[r2SCAN on HSE06 geometries] polar orthorhombic hafnium(IV) oxide [Pca21], Al_{Hf}–Si_{Hf} pair, charge 0, spin 1/2, about C1 symmetry, nucleus: Al with 5 O at 1.86 to 1.95 Å, part of the defect, 1.95 Å from the atom with the most spin (remark: a lower, rearranged state exists; the electron may be partly the host's own): aluminum-27 nuclear quadrupole coupling eQV_zz/h = -4.30 MHz, site spin magnetisation (Voronoi-cell integration) = -0.009 electrons
[r2SCAN+rVV10] (101) surface of α-cristobalite SiO2 with 4.9 Q³ silanols per nm², reaction O-H* + BCl3 + NH3 → O-BCl2* + NH3·HCl (first ligand exchange), simulation box cross-sectional area: 1.63 nm2 (remark: the saddle covers only a later part of the step; so low a frequency is only rough): lower bound on the magnitude of the unstable-mode frequency at the transition state = 33 cm⁻¹